First-principles data

At the HSE06 level, a (001)-oriented surface of cubic SnF3 (Fm-3m, #225) (thickness t = 8.7 Å) shows a nearest-neighbor distance averaged over all atoms of 1.991 Å, a height difference between the highest and lowest nuclei in the film of 7.741 Å and a smallest interatomic separation of 1.901 Å. At the r²SCAN level, La3Sb (Pm-3m) shows an electronic DOS in a window of about ±0.4 eV centered on the Fermi energy of 1.128 states/eV per atom. According to r²SCAN+SOC, the (101) surface of La3Ti2N6 (I4/mmm) (11.6 Å film) has a vacuum work function of 4.16 eV. At the MS0 level, a neutral Ta interstitial in VTaCSi (P-3m1) (32-atom cell, from the pure elements) (remark: doubtful: it includes the strain energy of another functional's geometry) shows a formation energy E_f of 2.99 eV.